{"compound": "orthorhombic TiTa3B2N2", "space_group": "Amm2", "method": "DFT (r2SCAN)", "mass density [g cm⁻³]": 12.42, "energy relative to competing phases [meV per atom]": 110, "cohesive energy of the solid [eV/atom]": 7.47, "density of states at the Fermi level [per eV per atom]": 0.31}